First-principles data

Task: estimate the rev-vdW-DF2 result for the reaction Ir(cod)(Cp)* + O* → Ir(Cp)* + cyclo[CH(O)CH2CH2CHCHCH2CH2CH]* on Ir(111) (cod: 1,5-cyclooctadiene) (remark: this method missed its lab check; the path may rise further; only an estimate, as no saddle converged).
Answer: barrier height from the separately adsorbed reactants 0.15 eV